First-principles data

According to PBEsol, a neutral phosphorus monovacancy (site 2 of 6) in In7P6Sb [R3m] (42-atom supercell, referenced to the pure elements) has an E_f of 2.51 eV.
According to PET-OMat-S (machine-learned potential), a neutral copper monovacancy (site 3 of 3) in intermetallic AgCu7 [Cmmm] (Cu-rich limit, 32-atom supercell) has an E_f of 0.89 eV.
According to r²SCAN, a neutral selenium monovacancy (site 2 of 3) in La8P3Se5 [R-3m] (32-atom supercell, referenced to the pure elements) has an E_f of 5.17 eV.
At the rev-vdW-DF2 level, a neutral W vacancy (next to 6 Se) in WSeS [P-6m2] (24-atom cell, from the pure elements) (remark: doubtful) shows an E_f of 4.56 eV.
At the rev-vdW-DF2 level, a neutral magnesium antisite on the indium site in intermetallic Ca3Mg3In2 [P-62m] (24-atom supercell, referenced to the pure elements) (remark: doubtful: it includes the strain energy of another functional's geometry) shows an E_f of 0.90 eV.
According to WC, a neutral rhodium antisite on the titanium site in intermetallic TiRhCu2 [P4/mmm] (32-atom supercell, referenced to the pure elements) (remark: doubtful: it includes the strain energy of another functional's geometry) has an E_f of 1.11 eV.
According to PBEsol, a neutral indium monovacancy (site 1 of 5) in intermetallic Ba2AgIn7 [P-4m2] (30-atom supercell, referenced to the pure elements) has an E_f of 0.60 eV.
According to r²SCAN, a neutral zirconium monovacancy (site 2 of 2) in zirconium titanium niobium nitride Zr2Ti3NbN6 [Pm] (24-atom supercell, referenced to the pure elements) has an E_f of 3.00 eV.